DFT results

amorphous GeSe2, reaction Ge-Se + H2O → Ge-OH + H-Se of one molecule with one Ge-Se bond, at one 2.4 Å bond picked for a low product, with the attacked Ge bonded to 4 Se, and the leaving Se to 1 Se and 1 Ge at an angle of 108° to the bond by PBE0-D3(BJ) on r²SCAN+rVV10 geometries (remark: barely checked against measurements; a learned potential made the glass; probably about 0.2 eV too low, to judge by coupled cluster on molecules; a higher saddle may lie on the way) → transition-state energy (relative to the free gas and the empty glass) 1.00 eV, activation barrier (from the molecule's lowest state beside the bond) 1.16 eV
a-Zn$_{2}$SiO$_{4}$, reaction Si-O + H2 → Si-H + H-O of one molecule with one Si-O bond, lowest value found among bonds of this type by PBE0-D3(BJ) on r²SCAN+rVV10 geometries (remark: barely checked against measurements; a learned potential made the glass; probably about 0.2 eV too low, to judge by coupled cluster on molecules; the search is unsure in glasses with a metal; reducing the cations instead may be far more favourable; a higher saddle may lie on the way) → transition-state energy (relative to the free gas and the empty glass) 1.14 eV
organosilicate glass (SiCOH) with 25% of its bridges as Si-CH$_{2}$-Si (Si$_{32}$C$_{16}$O$_{48}$H$_{32}$ model), reaction Si-O + H2S → Si-SH + H-O of one molecule with one Si-O bond, at a typical Si–O–Si linkage of 133°, breaking bond 1.62 Å, target Si bonded to 3 O and 1 C, leaving O to 2 Si by r²SCAN+rVV10 (remark: barely checked against measurements; the glass is a bond-switching model; probably about 0.2 eV too low, to judge by coupled cluster on molecules; the attacked bond doesn't fully break) → transition-state energy (relative to the free gas and the empty glass) 2.26 eV, activation barrier (from the molecule's lowest state beside the bond) 2.85 eV
m-HfO$_{2}$($\bar{1}$11) surface with mixed hydroxylation, 2.3 bridging and 2.3 terminal OH per nm², reaction Cr(CO)6 → Cr(CO)5* + CO (neutral ligand's displacement), 1.31 nm² surface cell by HSE06-D3(BJ)//r²SCAN+rVV10 (remark: not checked against measurements; the barrier may be largely the molecule's release from another site) → transition-state energy (relative to the separated reactants) 0.64 eV, reverse barrier (from the adsorbed products) 1.16 eV
a-ZnSnO$_{3}$, reaction Zn-O + NH3 → Zn-NH2 + H-O of one molecule with one Zn-O bond, one typical site, d(Zn–O) = 2.1 Å, ∠Zn–O–X = 89°, 107° and 148° to this bond, attacked Zn coordination 6 O, leaving O coordination 3 Zn + 1 Sn by r²SCAN+rVV10 (remark: barely checked against measurements; a learned potential made the glass; other bonds change too; probably about 0.2 eV too low, to judge by coupled cluster on molecules; the search is unsure in glasses with a metal; the energy may include a settling of the glass) → transition-state energy (relative to the free gas and the empty glass) 1.60 eV
amorphous WO3, reaction W-O + H2O → W-OH + H-O of one molecule with one W-O bond, at one 1.84 Å bond picked for a low product, with the attacked W bonded to 4 O, and the leaving O to 2 W at an angle of 122° to the bond by r²SCAN+rVV10 (remark: barely checked against measurements; a learned potential made the glass; other bonds change too; its cells are open ones, with large voids; probably about 0.2 eV too low, to judge by coupled cluster on molecules; the search is unsure in glasses with a metal) → transition-state energy (relative to the free gas and the empty glass) -0.05 eV, activation barrier (from the molecule's lowest state beside the bond) 0.54 eV
fluorosilicate glass (SiOF) with 7% F (modelled as Si36F8O68), reaction Si-O + H2S → Si-SH + H-O of one molecule with one Si-O bond, at one 1.63 Å bond picked for a low transition state, with the attacked Si bonded to 4 O, and the leaving O to 2 Si at an angle of 132° to the bond by rev-vdW-DF2 on r²SCAN+rVV10 geometries (remark: barely checked against measurements; the glass is a bond-switching model; probably about 0.2 eV too low, to judge by coupled cluster on molecules; the highest of 2 saddles) → transition-state energy (relative to the free gas and the empty glass) 1.20 eV, activation barrier (from the molecule's lowest state beside the bond) 1.63 eV
hydrogenated amorphous Si network (H$_{12}$Si$_{108}$) in which 10% of the atoms are H, reaction Si-H + CH3OH → Si-OCH3 + H2 of one molecule with one Si-H bond, d(Si–H) = 1.5 Å, site selected for a low-lying TS, Si attacked (Si–H 1.50 Å, Si–Si 2.32, 2.36, 2.37 Å), H leaving (bonded to 1 Si) by rev-vdW-DF2 on r²SCAN+rVV10 geometries (remark: barely checked against measurements; a learned potential made the glass; some cells of the glass have a lower form; probably about 0.2 eV too low, to judge by coupled cluster on molecules) → transition-state energy (relative to the free gas and the empty glass) 1.19 eV
organosilicate glass (SiCOH) in porous form (methyl:Si = 2:3, cell formula Si$_{27}$C$_{18}$O$_{45}$H$_{54}$), reaction Si-CH3 + H2S → Si-SH + CH4 of one molecule with one Si-CH3 bond, for one 1.84 Å Si–C bond selected for low transition-state energy, attacked Si coordinated by 3 O and 1 C, leaving C by 3 H and 1 Si, at 111°, 111° and 112° to the breaking bond by PBE0-D3(BJ) on r²SCAN+rVV10 geometries (remark: barely checked against measurements; the glass is a bond-switching model; probably about 0.2 eV too low, to judge by coupled cluster on molecules) → transition-state energy (relative to the free gas and the empty glass) 2.10 eV, activation barrier (from the molecule's lowest state beside the bond) 2.47 eV
dimer-reconstructed Si(100)-(2×1) surface with each dimer atom capped by one Cl, etch step (*Si)2(*SiCl)SnCl + Cl(g) → Sn-Cl-Si, with the radical bridging the two atoms whose bond has parted (Cl• breaking the Sn-Si back bond, from the Sn side; Sn in place of the reacting Si atom), 1.18 nm² surface cell by RPBE//r²SCAN+rVV10 (remark: r2SCAN+rVV10 missed its lab check on barriers; a barrierless path may exist; its electronic state is in doubt; other bonds change too; semilocal DFT tends to lower or remove radicals' barriers; the saddle may be that of another motion; without the halogen atom's spin-orbit coupling) → transition-state energy (relative to the separated reactants) 0.15 eV
amorphous hydrogenated silicon-rich nitride (SiN:H) with 13 atomic percent hydrogen (simulation cell Si$_{52}$N$_{56}$H$_{16}$), reaction Si-Si + HCl → Si-Cl + H-Si of one molecule with one Si-Si bond, lowest value found among bonds of this type by PBE0-D3(BJ) on r²SCAN+rVV10 geometries (remark: barely checked against measurements; the glass is a bond-switching model; probably about 0.2 eV too low, to judge by coupled cluster on molecules; the molecule may have easier ways to react; the attacked bond doesn't fully break; a higher saddle may lie on the way) → transition-state energy (relative to the free gas and the empty glass) 0.78 eV
amorphous SiOₓ with x = 1.75 (modelled as Si40O70), reaction Si-O + HBr → Si-Br + H-O of one molecule with one Si-O bond, lowest found in a search over such bonds by r²SCAN+rVV10 (remark: barely checked against measurements; the glass is a bond-switching model; probably about 0.2 eV too low, to judge by coupled cluster on molecules) → transition-state energy (relative to the free gas and the empty glass) 0.30 eV
a-Si$_{2}$N$_{2}$O, reaction Si-N + CH3OH → Si-OCH3 + H-N of one molecule with one Si-N bond, for a single 1.74 Å bond selected for a low-lying final state, target Si attached to 1 O and 3 N, leaving N 3-fold coordinated by Si at 115° and 121° to the bond by rev-vdW-DF2 on r²SCAN+rVV10 geometries (remark: barely checked against measurements; a learned potential made the glass; probably about 0.2 eV too low, to judge by coupled cluster on molecules; the attacked bond doesn't fully break) → transition-state energy (relative to the free gas and the empty glass) 1.68 eV
a-Hf$_{2}$Si$_{2}$O$_{5}$N$_{2}$, reaction Si-O + HBr → Si-Br + H-O of one molecule with one Si-O bond, for one 1.61 Å Si–O bond selected for low transition-state energy, attacked Si coordinated by 3 O and 1 N, leaving O by 2 Si, Si–O–Si angle 176° by r²SCAN on r²SCAN+rVV10 geometries (remark: barely checked against measurements; a learned potential made the glass; probably about 0.2 eV too low, to judge by coupled cluster on molecules; the search is unsure in glasses with a metal; the attacked bond doesn't fully break) → transition-state energy (relative to the free gas and the empty glass) 1.59 eV
amorphous GeSe, reaction Ge-Ge + CH3OH → Ge-OCH3 + H-Ge of one molecule with one Ge-Ge bond, at one 2.72 Å bond picked as typical, with the attacked Ge bonded to 2 Se and 1 Ge, and the leaving Ge to 2 Se and 2 Ge at angles of 114°, 115° and 127° to the bond by rev-vdW-DF2 on r²SCAN+rVV10 geometries (remark: barely checked against measurements; a learned potential made the glass; probably about 0.2 eV too low, to judge by coupled cluster on molecules; includes a lasting rearrangement of the glass) → transition-state energy (relative to the free gas and the empty glass) 1.96 eV
OSG network (SiCOH) of composition Si$_{22}$C$_{22}$O$_{33}$H$_{66}$ with as many CH3 groups as silicon atoms, reaction Si-CH3 + H2S → Si-SH + CH4 of one molecule with one Si-CH3 bond, site-averaged over 3 representative bonds by PBE0-D3(BJ) on r²SCAN+rVV10 geometries (remark: barely checked against measurements; the glass is a bond-switching model; probably about 0.2 eV too low, to judge by coupled cluster on molecules) → transition-state energy (relative to the free gas and the empty glass) 2.36 eV, activation barrier (from the molecule's lowest state beside the bond) 2.62 eV
a-SiO$_{2}$ (1 OH per 6 Si, Si$_{36}$O$_{75}$H$_{6}$ supercell), reaction Si-OH + HBr → Si-Br + H2O of one molecule with one Si-OH bond, site-averaged over 3 representative bonds by rev-vdW-DF2 on r²SCAN+rVV10 geometries (remark: barely checked against measurements; the glass is a bond-switching model; probably about 0.2 eV too low, to judge by coupled cluster on molecules; a higher saddle may lie on the way; at some sites it includes a lasting rearrangement of the glass; at some sites a higher saddle may lie on the way) → transition-state energy (relative to the free gas and the empty glass) 1.02 eV
amorphous SiBCN containing 8 atomic percent hydrogen (modeled as Si$_{28}$B$_{24}$N$_{54}$C$_{8}$H$_{10}$), reaction Si-C + CH3OH → Si-OCH3 + H-C of one molecule with one Si-C bond, single typical site: bond length 1.9 Å, Si under attack with 2 N and 2 C neighbors, departing C with 2 B and 2 Si neighbors and angles to the bond of 95°, 115° and 130° by r²SCAN on r²SCAN+rVV10 geometries (remark: barely checked against measurements; the glass is a bond-switching model; other bonds change too; this glass's gap and easiest reactions may be those of defects; probably about 0.2 eV too low, to judge by coupled cluster on molecules; the attacked bond doesn't fully break) → transition-state energy (relative to the free gas and the empty glass) 3.73 eV
α-cristobalite SiO$_{2}$(101) terminated by 4.9 non-geminal single silanol groups per nm², reaction O-La(iPrCp)2* + O3 → O-La(iPrCp)(iPrCpO3)* (oxidant's insertion; following O-H* + La(iPrCp)3 → O-La(iPrCp)2* + iPrCpH; the grafted La is bonded to two O and two OH of the surface), 1.63 nm² surface cell by r²SCAN+rVV10 (remark: not checked against measurements; a barrierless path may exist; a higher saddle may lie on the way; one determinant describes ozone poorly; the reference surface relaxed to a lower form) → transition-state energy (relative to the separated reactants) -0.02 eV
amorphous SiOCN containing 11 atomic percent hydrogen (modeled as Si$_{40}$O$_{40}$N$_{18}$C$_{10}$H$_{14}$), reaction Si-N + CH3OH → Si-OCH3 + H-N of one molecule with one Si-N bond, one typical 1.72 Å Si–N bond, bonded neighbours: 2 O and 2 N for the target Si, 3 Si for the outgoing N, whose back-bonds lie at 122° and 127° to the bond by r²SCAN+rVV10 (remark: barely checked against measurements; the glass is a bond-switching model; other bonds change too; probably about 0.2 eV too low, to judge by coupled cluster on molecules; the attacked bond doesn't fully break) → transition-state energy (relative to the free gas and the empty glass) 2.39 eV, activation barrier (from the molecule's lowest state beside the bond) 2.63 eV
amorphous GeS2, reaction Ge-S + H2S → Ge-SH + H-S of one molecule with one Ge-S bond, at one 2.21 Å bond picked as typical, with the attacked Ge bonded to 4 S, and the leaving S to 2 Ge at an angle of 98° to the bond by rev-vdW-DF2 on r²SCAN+rVV10 geometries (remark: barely checked against measurements; a learned potential made the glass; probably about 0.2 eV too low, to judge by coupled cluster on molecules) → transition-state energy (relative to the free gas and the empty glass) 1.22 eV, activation barrier (from the molecule's lowest state beside the bond) 0.92 eV
a-HfSiO$_{4}$, reaction Si-O + H2S → Si-SH + H-O of one molecule with one Si-O bond, site-averaged over 2 representative bonds by PBE0-D3(BJ) on r²SCAN+rVV10 geometries (remark: barely checked against measurements; a learned potential made the glass; probably about 0.2 eV too low, to judge by coupled cluster on molecules; the search is unsure in glasses with a metal; the molecule may have easier ways to react; at some sites a higher saddle may lie on the way) → transition-state energy (relative to the free gas and the empty glass) 2.17 eV, activation barrier (from the molecule's lowest state beside the bond) 2.21 eV
a-Nb$_{2}$O$_{5}$, reaction Nb-O + NH3 → Nb-NH2 + H-O of one molecule with one Nb-O bond, single 1.84 Å bond picked for low TS energy, attacked Nb 5-fold coordinated by O, leaving O 2-fold coordinated by Nb, bond angle at that O 132° by PBE0-D3(BJ) on r²SCAN+rVV10 geometries (remark: barely checked against measurements; a learned potential made the glass; other bonds change too; probably about 0.2 eV too low, to judge by coupled cluster on molecules; the search is unsure in glasses with a metal) → transition-state energy (relative to the free gas and the empty glass) -0.19 eV, activation barrier (from the molecule's lowest state beside the bond) 1.26 eV
glassy SiO_x at x = 1.5 (Si$_{44}$O$_{66}$ structural model), reaction Si-O + NH3 → Si-NH2 + H-O of one molecule with one Si-O bond, lowest value found among bonds of this type by r²SCAN on r²SCAN+rVV10 geometries (remark: barely checked against measurements; the glass is a bond-switching model; probably about 0.2 eV too low, to judge by coupled cluster on molecules) → transition-state energy (relative to the free gas and the empty glass) 0.79 eV